K2In2I5Br in P1, no. 1 by HSE06 → average distance between Br and its 4 nearest neighbours 3.246 Å
HfNb2TiO8 in Pm, no. 6, N-on-O substitution (N_O) (site 4 of 8), 1 out of 16 by HSE06 (remark: doubtful: it includes the strain energy of another functional's geometry) → substitution energy 2.18 eV